Computed values

Within BEEF-vdW, tetragonal Y<sub>10</sub>Pt<sub>5</sub>Bi (P4/nbm, #125) (remark: the magnetic order is undecided) is found to have a net magnetization of 0.05 Bohr magnetons per atom.

tetragonal ScV<sub>5</sub>O<sub>14</sub> (P4/n, #85) was studied in r2SCAN+U, where its net magnetization equals 0.00 Bohr magnetons per atom.

Within vdW-DF3-opt2, tetragonal RbPb<sub>2</sub>IBr<sub>4</sub> (I4/mcm, #140) is found to have a net magnetization of 0.00 Bohr magnetons per atom.

Within r2SCAN+U, triclinic NiGa<sub>3</sub>V<sub>4</sub>O<sub>16</sub> (P-1, #2) (remark: the magnetic order is undecided) is found to have a net magnetization of 0.04 Bohr magnetons per atom.

triclinic Ba<sub>15</sub>V<sub>32</sub>Sb<sub>2</sub>O<sub>83</sub>(SeO<sub>3</sub>)<sub>15</sub> (P1, #1) was studied in r²SCAN, where its net magnetization equals 0.00 Bohr magnetons per atom.

monoclinic K(H<sub>2</sub>S)(SeH) (Cm, #8) was studied in HSE, where its net magnetization equals 0.00 Bohr magnetons per atom.

kesterite-type Cu<sub>2</sub>ZnGeTe<sub>4</sub> was studied in r2SCAN+rVV10, where its net magnetization equals 0.00 Bohr magnetons per atom.

InSb-IV (Cmcm) was studied in r2SCAN+rVV10, where its net magnetization equals 0.00 Bohr magnetons per atom.

Al2O3 (R-3m) was studied in r²SCAN, where its net magnetization equals 0.00 Bohr magnetons per atom.

Within r²SCAN, LiTl3Ag2Mg2Hg2S10 (C222) is found to have a net magnetization of 0.00 Bohr magnetons per atom.

tetragonal AgBi<sub>2</sub>O<sub>4</sub> (P4/ncc, #130) was studied in r²SCAN, where its net magnetization equals 0.00 Bohr magnetons per atom.

chalcopyrite GaAs<sub>0.5</sub>P<sub>0.5</sub> was studied in r²SCAN, where its net magnetization equals 0.00 Bohr magnetons per atom.

Within r²SCAN, Zr11N12 (R-3m) is found to have a net magnetization of 0.05 Bohr magnetons per atom.

Within r2SCAN+rVV10, tetragonal Mg<sub>4</sub>In<sub>15</sub>Bi (P4/mmm, #123) is found to have a net magnetization of 0.00 Bohr magnetons per atom.

Within r2SCAN+rVV10, LaVO4 (I41/a) is found to have a net magnetization of 0.00 Bohr magnetons per atom.

Y2CrB6 (Pbam) was studied in r²SCAN (remark: the magnetic order is undecided), where its net magnetization equals 0.00 Bohr magnetons per atom.